Computed values

compound  space group  system  functional  remark  result
GaN  -  nearest-neighbor Cd_Ga–Ca_Ga pair, charge +1, spin 3/2, about C1 symmetry, nucleus: N with 3 Ga at 1.96 to 1.98 Å and 1 Ca at 2.26 Å, with the most spin  HSE06  a state with opposed spins is lower; the ground state is unsure  isotropic ¹⁴N hyperfine coupling a 9.25 MHz; axial ¹⁴N hyperfine coupling b (A∥ = a + 2b) 11.8 MHz; quadrupole coupling eQVzz/h of ¹⁴N 3.93 MHz; field-gradient asymmetry η 0.05; net spin on the atom (in its Voronoi cell) 0.753 electrons; net s spin on the atom (in its PAW sphere) 0.020 electrons
h-BN  P63/mmc  Be on B's site next to Be on B's site, at the measured lattice, charge +1, spin 3/2, about C1 symmetry, nucleus: N with 1 B at 1.43 Å and 2 Be at 1.58 to 1.62 Å, with the most spin  PBEsol on HSE06 geometries  -  isotropic ¹⁴N hyperfine coupling a 4.96 MHz; axial ¹⁴N hyperfine coupling b (A∥ = a + 2b) 8.97 MHz; quadrupole coupling eQVzz/h of ¹⁴N 4.44 MHz; net spin on the atom (in its Voronoi cell) 0.634 electrons
AlN  -  Co_Al, charge -1, spin 3/2, about C3v symmetry, nucleus: N with 3 Al at 1.84 to 1.86 Å and 1 Co at 2.02 Å, 2.02 Å from the atom with the most spin, mean of 3 alike  PBEsol on HSE06 geometries  -  isotropic ¹⁴N hyperfine coupling a 3.40 MHz; axial ¹⁴N hyperfine coupling b (A∥ = a + 2b) 1.09 MHz; quadrupole coupling eQVzz/h of ¹⁴N 0.55 MHz; net spin on the atom (in its Voronoi cell) 0.106 electrons
beta-Si₃N₄  -  nearest-neighbor Hf_Si–C_Si pair, charge -1, spin 1/2, about Cs symmetry, nucleus: N with 3 Si at 1.73 to 1.75 Å, 3.84 Å from the atom with the most spin, mean of 2 alike  PBEsol on HSE06 geometries  -  isotropic ¹⁴N hyperfine coupling a 8.12 MHz; axial ¹⁴N hyperfine coupling b (A∥ = a + 2b) 0.43 MHz; quadrupole coupling eQVzz/h of ¹⁴N -2.19 MHz; net spin on the atom (in its Voronoi cell) 0.012 electrons